DFT results

We ran GGA-PBEsol on pyrite-type CdSe₂ (+2% biaxial strain in the (001) plane) and found that its volumetric mass density is 6.103 g/cm³, its mean nearest-neighbour (NN) spacing is 2.507 Å, its d_min(Se–first shell) is 2.384 Å, its longest Se–X distance (X = first-shell neighbor) is 2.384 Å and its strain component in the direction normal to (001) is -2.185 %.

When delafossite AuAlO₂ in R3̄m is calculated with GGA-PBEsol, the volumetric mass density is 9.601 g/cm³, the mean nearest-neighbour (NN) spacing is 1.966 Å, the a-axis lattice constant is 2.898 Å, the c-axis lattice parameter is 18.26 Å and the average of the 6 shortest interatomic distances from the Al site is 1.922 Å.